Computed values

zincblende ZnO, Ag_Zn, 1 of 16 replaced; optPBE-vdW; energy of substitution: 3.83 eV
TiIrZnGa [F-43m, cubic], Sn_Ga, 1 of 8 replaced; r2SCAN; energy of substitution: 1.25 eV
Y2Cu4SnGe3 [C222, orthorhombic], Zn_Cu (site 3 of 3), 1 of 12 replaced; r2SCAN; energy of substitution: 0.37 eV
AuSb [Pnma, orthorhombic], Bi_Sb, 1 of 16 replaced; BEEF-vdW (remark: doubtful: it includes the strain energy of another functional's geometry); energy of substitution: 0.01 eV
Sn2Sb2Se5 [P-3m1, trigonal], Si_Sb, 1 of 8 replaced; rVV10; energy of substitution: 0.84 eV
gamma′-Pt3Al, Rh_Al, 1 of 8 replaced; PBEsol; energy of substitution: 3.52 eV
Y6ScInN8 [P2/m, monoclinic], O_N (site 3 of 4), 1 of 16 replaced; optB88-vdW (remark: doubtful: it includes the strain energy of another functional's geometry); energy of substitution: -2.84 eV
hexagonal Ni3Sn, Ga_Sn, 1 of 6 replaced; MACE-MPA-0 (machine-learned potential); energy of substitution: -0.30 eV
TiCo2Ga [Fm-3m], Nb substituting for Ti, 1 in 8; r2SCAN; energy of substitution: 0.63 eV
kotulskite (PdTe) [P63/mmc], Ir substituting for Pd, 1 in 16; MS-PBEl (remark: doubtful: it includes the strain energy of another functional's geometry); energy of substitution: 0.91 eV
Ga8P2As3Sb3 [Pm, monoclinic], Sn_Ga (site 1 of 8), 1 of 16 replaced; BEEF-vdW; energy of substitution: 0.89 eV
B2 CoAl, Cd_Al, 1 of 16 replaced; PBEsol; energy of substitution: 2.46 eV
HfMoN [P4/nmm, tetragonal], Se_N, 1 of 8 replaced; PBEsol; energy of substitution: 4.64 eV
Pd2AuAl [P4/mmm, tetragonal], Li_Pd, 1 of 16 replaced; r²SCAN+SOC (remark: doubtful: it includes the strain energy of another functional's geometry); energy of substitution: 0.25 eV
SrCd2Ge2 [I4/mmm], Sb substituting for Ge, 1 in 10; r²SCAN-L (remark: doubtful: it includes the strain energy of another functional's geometry); energy of substitution: -0.08 eV
perovskite CsCdF3, Al_Cd, 1 of 7 replaced; MACE-MPA-0 (machine-learned potential); energy of substitution: -4.37 eV
LaPS [Pnma, orthorhombic], Sb_P, 1 of 8 replaced; optB88-vdW (remark: doubtful: it includes the strain energy of another functional's geometry); energy of substitution: 0.57 eV
ZrSnPt3Se10 [P3m1, trigonal], As_Se (site 7 of 10), 1 of 30 replaced; PET-MAD-S 1.6 (machine-learned potential) (remark: doubtful: it includes the strain energy of another functional's geometry); energy of substitution: 0.48 eV
WMoTe4, Cr_W in a sheet, 1 of 6 replaced; r2SCAN; energy of substitution: 0.42 eV
La3LuO6 [Pm, monoclinic], N_O (site 1 of 6), 1 of 18 replaced; r2SCAN; energy of substitution: 5.45 eV
La2Ni2GeSi [P4mm, tetragonal], Ga_Si, 1 of 4 replaced; optB88-vdW (remark: doubtful: it includes the strain energy of another functional's geometry); energy of substitution: 0.26 eV
HfNi4Al3 [P4/mmm, tetragonal], Cd_Al (site 3 of 3), 1 of 12 replaced; r2SCAN; energy of substitution: 1.51 eV
KHS [Cmcm, orthorhombic], P_S, 1 of 8 replaced; PBEsol; energy of substitution: 2.81 eV
Ti2Nb5Mo [I4/mmm, tetragonal], Ta_Nb (14-fold site), 1 of 20 replaced; r²SCAN+SOC (remark: doubtful: it includes the strain energy of another functional's geometry); energy of substitution: -0.01 eV